DFT results

crystal & space group & method & alloy formation enthalpy from the Cm parent compounds SnSi$_{6}$C and SnGe$_{6}$C [meV atom⁻¹] \\
\hline
SnSi3Ge3C & Cm & r2SCAN+SOC & 27.44 \\